At the r²SCAN level, CdRbCl₃ (Pnma, No. 62) shows a hole self-trapping energy of 0.90 eV, a hole polaron level above the VBM of 2.68 eV and a self-trapped hole (STH) migration energy of 0.21 eV. At the r²SCAN level, monoclinic TiLi₂O₃ shows a hole self-trapping energy of 0.55 eV and a hole polaron level above the VBM of 2.04 eV. At the r²SCAN+rVV10 level, SbOCl (P2₁/c, No. 14) shows a hole self-trapping energy of 0.46 eV and a hole polaron level above the VBM of 1.31 eV. According to r²SCAN, scheelite-type ZrGeO₄ has a hole self-trapping energy of 0.47 eV and a hole polaron level above the VBM of 1.49 eV. At the r²SCAN+rVV10 level, Cd₄MgCl₁₀ (R3̄m, No. 166) shows a hole self-trapping energy of 0.67 eV, a hole polaron level above the VBM of 2.31 eV and a self-trapped hole (STH) migration energy of 0.16 eV. According to r²SCAN, TlSbF₆ (R3̄, No. 148) has a hole self-trapping energy of 1.24 eV and a hole polaron level above the VBM of 2.86 eV. According to r²SCAN, Be2PO3(BO3) (P21) has a hole self-trapping energy of 0.94 eV and a hole polaron level above the VBM of 2.36 eV. At the r²SCAN level, BiSrO₂I (Cmcm, No. 63) shows a hole self-trapping energy of 0.19 eV and a hole polaron level above the VBM of 0.60 eV. At the r²SCAN+rVV10 level, Sn₂KF₅ (P3, No. 143) shows a hole self-trapping energy of 1.34 eV and a hole polaron level above the VBM of 2.77 eV. At the r²SCAN level, NaAlSiO4 (Pnma) shows a hole self-trapping energy of 1.37 eV and a hole polaron level above the VBM of 3.38 eV. At the r²SCAN level, elpasolite YNaCs₂Cl₆ shows a hole self-trapping energy of 1.04 eV and a hole polaron level above the VBM of 3.02 eV. At the r²SCAN+rVV10 level, ZnSO4 (Pnma) shows a hole self-trapping energy of 0.84 eV and a hole polaron level above the VBM of 2.51 eV. At the r²SCAN+rVV10 level, TlTeF₅ (Pnma, No. 62) shows a hole self-trapping energy of 0.99 eV and a hole polaron level above the VBM of 2.70 eV. According to r²SCAN+rVV10, SrBe3O4 (P-62c) has a hole self-trapping energy of 0.67 eV and a hole polaron level above the VBM of 1.83 eV. According to r²SCAN+rVV10, BiRbCl₄ (P2/c, No. 13) has a hole self-trapping energy of 0.88 eV and a hole polaron level above the VBM of 2.69 eV. According to r²SCAN, rutile MgF₂ (P4₂/mnm, No. 136) has a hole self-trapping energy of 1.42 eV and a hole polaron level above the VBM of 3.50 eV. At the r²SCAN+rVV10 level, NaCl·H₂O (Pmma, No. 51) shows a hole self-trapping energy of 1.20 eV and a hole polaron level above the VBM of 3.09 eV. According to r²SCAN, Cu₂SrO₂ (I4₁/amd, No. 141) has a hole self-trapping energy of 0.08 eV and a hole polaron level above the VBM of 0.46 eV. According to r²SCAN, RbSbB₂O₆ (R3̄, No. 148) has a hole self-trapping energy of 0.91 eV and a hole polaron level above the VBM of 2.29 eV. At the r²SCAN+rVV10 level, B₄O₅S (P1̄, No. 2) shows a hole self-trapping energy of 0.53 eV and a hole polaron level above the VBM of 1.30 eV. According to r²SCAN, Na2BaMgV2O8 (P-3m1) has a hole self-trapping energy of 0.59 eV and a hole polaron level above the VBM of 1.98 eV. At the r²SCAN+rVV10 level, LuScO2Cl2 (P2/m) shows a hole self-trapping energy of 0.37 eV and a hole polaron level above the VBM of 1.58 eV. According to r²SCAN+rVV10, HfK₂TeO₆ (Fm3̄m, No. 225) has a hole self-trapping energy of 0.33 eV and a hole polaron level above the VBM of 1.22 eV. According to r²SCAN, Be₂CuO₂F (P6₃/mmc, No. 194) (remark: no self-trapped carrier was found) has a hole self-trapping energy of 0.00 eV. According to r²SCAN, HfSr₂O₄ (Pbca, No. 61) has a hole self-trapping energy of 0.75 eV and a hole polaron level above the VBM of 1.96 eV. At the r²SCAN+rVV10 level, AlLiRb₂Cl₆ (Fm3̄m, No. 225) shows a hole self-trapping energy of 0.70 eV and a hole polaron level above the VBM of 2.33 eV. According to r²SCAN, cristobalite-type BAsO₄ has a hole self-trapping energy of 0.92 eV and a hole polaron level above the VBM of 2.37 eV. According to r²SCAN, TiLi₂F₆ (P4₂/mnm, No. 136) has a hole self-trapping energy of 1.75 eV, a hole polaron level above the VBM of 4.20 eV and a self-trapped hole (STH) migration energy of 0.58 eV. At the r²SCAN level, Sb3O4Cl (P2/c) shows a hole self-trapping energy of 0.47 eV and a hole polaron level above the VBM of 1.31 eV. According to r²SCAN+rVV10, Zn₄CdCl₁₀ (R3̄m, No. 166) has a hole self-trapping energy of 0.46 eV, a hole polaron level above the VBM of 1.91 eV and a self-trapped hole (STH) migration energy of 0.07 eV. According to r²SCAN, Tl₂NaPO₄ (P2₁/m, No. 11) has a hole self-trapping energy of 0.61 eV and a hole polaron level above the VBM of 1.91 eV. According to r²SCAN, Al₂YLaO₆ (P2₁/m, No. 11) has a hole self-trapping energy of 0.39 eV and a hole polaron level above the VBM of 1.33 eV.